* Ta (elemental tantalum) [#136], Ni$_\text{i}$ migration: optB86b-vdW on r²SCAN geometries (remark: the same calculation in r2SCAN missed its lab check; a lower path may be missing) highest transition-state energy, with the substitutional dopant as the zero of energy 2.78 eV
* Hf (hafnium metal) [#194], Cr$_\text{i}$ migration: optB86b-vdW on r²SCAN geometries (remark: the same calculation in r2SCAN missed its lab check) highest transition-state energy, with the substitutional dopant as the zero of energy 1.48 eV
* W (wolfram) [#223], Zn$_\text{i}$ migration: PBEsol on r²SCAN geometries (remark: the same calculation in r2SCAN missed its lab check) highest transition-state energy, with the substitutional dopant as the zero of energy 6.01 eV